First-principles data

Formula, Symmetry, Functional, Formation energy referenced to the Pm-3m phases of Pd3In and Pd3Pb [meV atom⁻¹]
Pd6InPb, "P4/mmm, No. 123", r2SCAN, 5.489